kagome-staircase Mn3V2O8 by r2SCAN+U -> bipolar splitting 0.00 eV